Computed values

Compound	Space group	Case	Theory	Remark	Result
ordered ZnSe0.5Te0.5	P3m1	ε_biax = +1.5% in the (11-20) plane	PBE	-	E(ε) − E(0) 3.121 meV atom⁻¹; average in-plane stress (tensile positive) 1.352 GPa
Nb5N6	P63/mcm	+2% biaxial strain in the (11-20) plane, other dimensions held	r2SCAN	doubtful	E(ε) − E(0) 17.78 meV atom⁻¹